When Ni2TiSi in P63/mmc is calculated with r²SCAN, the Drude plasma frequency is 2.97 eV, the square root of the mean-square Fermi velocity is 2.24 ×10⁵ m/s, the ρ0 × λ is 15.8 ×10⁻¹⁶ Ω m², the lowest free-carrier plasma energy is 2.10 eV, the ħω_p (max) is 3.32 eV and the ρλ along the most favorable axis is 13.9 ×10⁻¹⁶ Ω m².